Crystal	Case	Method	Remark	ΔETS relative to a lone neutral passivated DB and HCl gas [eV]
an As dangling bond (backed by one As, one Ga and one In) near the interface of Al2O3 on As-terminated In0.5Ga0.5As(001)	1.3 Å into the In0.5Ga0.5As from interface 1, the upper As-terminated (001) face of In0.5Ga0.5As against Al2O3, total charge 0, reaction: among the atoms of As-H + HCl, a step that breaks As-H and As-H and forms H-H	HISS	one path at one site in one model; a more direct path may be much lower; a lower spin state wasn't relaxed; not checked against measurements	1.20